Calculated properties

rhombohedral magnesium cadmium platinum silicide Mg3CdPt6Si2 in R3m was studied in SevenNet-0 (machine-learned potential), where its V/N equals 16 A^3/atom.

rhombohedral hafnium telluride Hf2Te3 in R-3 was studied in PBEsol, where its V/N equals 27 A^3/atom.

rhombohedral Ta-Ti-V-Cu compound Ta3TiV6Cu2 in R3m was studied in r²SCAN, where its V/N equals 14 A^3/atom.

Within EAM (force field), FeCo2Pt5Ni2 in P2/m is found to have a V/N of 13 A^3/atom.

monoclinic V-Ru compound V5Ru2 in C2/m was studied in PET-MAD-S 1.6 (machine-learned potential), where its V/N equals 13 A^3/atom.

chalcopyrite CuBSe2 in I-42d was studied in PBEsol, where its V/N equals 17 A^3/atom.

Within SevenNet-l3i5 (machine-learned potential), tetragonal cesium sodium mercury telluride CsNaHgTe2 in I-4m2 is found to have a V/N of 38 A^3/atom.

Within SevenNet-l3i5 (machine-learned potential), orthorhombic Ca-Y-Cu-Ga compound CaYCu2Ga4 in Amm2 is found to have a V/N of 18 A^3/atom.